Simulation summary

Within DFT-r2SCAN, BaCu$_3$O$_4$ (space group Cmmm, orthorhombic) is found to have a maximum local magnetic moment of 0.57 Bohr magnetons and a saturation magnetization of 0.00 T.
CuZn$_7$In$_{16}$O$_{32}$ (space group P$\bar{4}$3m, cubic) was studied in r2SCANh (remark: the magnetic order is undecided), where its maximum local magnetic moment equals 0.77 Bohr magnetons and its saturation magnetization equals 0.02 T.
Within DFT-r2SCAN, Cu$_3$Ir$_4$O$_{12}$ (space group Im$\bar{3}$, cubic) (remark: the magnetic order is undecided) is found to have a maximum local magnetic moment of 0.43 Bohr magnetons, a saturation magnetization of 0.30 T, an unsigned degree of spin polarisation at E$_F$ of 10 % and a magnetic energy difference ΔE = E$_{other}$ − E$_{FM}$ (lowest-energy other order) of 0.0 meV per magnetic atom.
FeIn$_{24}$As$_7$Te$_{24}$ (space group Cm, monoclinic) was studied in r2SCAN+rVV10, where its maximum local magnetic moment equals 2.50 Bohr magnetons and its saturation magnetization equals 0.01 T.